Simulation summary

r²SCAN gives Hg3S2F2 [I2_13] a formation energy of -0.90 eV/atom. r2SCAN+rVV10 predicts that NaTlCl2 [Fd-3m] has a formation energy of -1.64 eV/atom. r2SCAN+rVV10 predicts that Ca2NbO3N [P2_12_12_1] has a formation energy of -2.78 eV/atom. r²SCAN gives BaAg [Pnma] a formation energy of -0.27 eV/atom.